DFT results

Task: estimate the PET-MAD-S 1.6 (machine-learned potential) result for MgZnO2 (P3m1) (+3% biaxial strain in the (0001) plane).
Answer: energy relative to the unstrained structure 17.47 meV/atom and ⟨σ_∥⟩ (tension positive) 7.537 GPa

Task: estimate the revPBE result for rutile NbO₂ (remark: doubtful: it includes the strain energy of another functional's geometry).
Answer: ΔH_f -2.4 eV/atom
Experiment gives NbO2 (P42/mnm) a formation enthalpy of -797 kJ/mol (rutile type).